{"compound": "gas-phase dissociative ionization e⁻ + SiCl2(NMe3) → SiCl2⁺ + NMe3 + 2 e⁻", "method": "r2SCAN-D4//ωB97X-D3(BJ)", "remark": "not checked against measurements", "minimum energy thermochemically required for the reaction at 0 K [eV]": 10.51}
{"compound": "wurtzite Al₀.₆₇Sc₀.₃₃N(0001) film sandwiched between N-terminated HfN(111) electrodes under short-circuit conditions", "system": "8-cation-layer film, minority cations ordered in zigzag chains, NaCl-type HfN electrodes strained to the film's lattice, monodomain, sharp interfaces", "method": "PBEsol in Quantum ESPRESSO on r2SCAN+rVV10 geometries", "remark": "not checked against measurements; an electrode reconstructed", "through-thickness electric field in the film (positive along P, negative against it) [MV/cm]": -4.2}
{"compound": "Nb(CH₃NCH₂)(N(CH₃)₂) adsorbed on Si-terminated NbSi₂(101̄2)", "method": "rev-vdW-DF2", "maximum C–N bond distance in the adsorbate [angstrom]": 1.49}
{"compound": "Rh(CH₂CHCH₂)(CO)(a) → Rh(CH₂CHCH₂)(a) + CO(a) on the rhodium (211) surface", "method": "RPBE//rev-vdW-DF2", "remark": "this method puts whole depositions too far uphill", "reaction energy relative to isolated adsorbed species, without coadsorbate interactions [eV]": -0.11}
{"compound": "amorphous Si3N4 with 4.3 NH2 and 4.3 NH per nm²", "system": "Mo(CO)6 adsorbed on a full inhibitor layer of CF3COOH (bound by CF3COOH + NH2* → C2O2F3* + NH3; 3.4 per nm²), less one molecule per cell,, 1.16 nm² cell", "method": "optB88-vdW//r2SCAN+rVV10", "remark": "not checked against measurements; one patch of a glass that a learned potential made; the slab has a lower form", "E_ads of the molecule (negative = bound) [eV]": -0.84}
{"compound": "the gas-phase dissociation HfCl3(OSiH3)⁺ → HfCl3⁺ + SiH3O", "method": "ωB97M-V//ωB97X-D3(BJ)", "remark": "not checked against measurements", "dissociation energy D_0 [eV]": 2.99}
{"compound": "H₂F₃⁻ attack on a Si(OSiH₃)₃-OH cluster representing SiO₂ with Si–O bond rupture in aqueous medium", "system": "extra explicit waters: 3, etchant: 1 M, mechanism: associative", "method": "ωB97M-V/SMD//B3LYP-D4", "remark": "this method missed its lab check", "gas-phase ΔEel part of the activation Gibbs energy at 25 °C [kJ mol⁻¹]": -46.2, "implicit solvation contribution to the free energy barrier at 25 °C [kJ mol⁻¹]": 27.6, "vibrational zero-point term in the activation Gibbs energy at T = 25 °C [kJ mol⁻¹]": 7.9, "thermal enthalpy contribution to ΔG‡ at 25 °C [kJ mol⁻¹]": -0.1, "−TΔS‡ at 25 °C [kJ mol⁻¹]": 59.1}
{"compound": "W(110) (clean surface)", "system": "ordered monolayer of the thiol C4H10S (R-SH → RS* + ½ H2, R = butyl)", "method": "rev-vdW-DF2", "remark": "this kind of calculation missed its lab check", "grafting density giving the lowest per-molecule energy (of 3.54, 4.04 and 4.72) [molecules/nm²]": 3.54}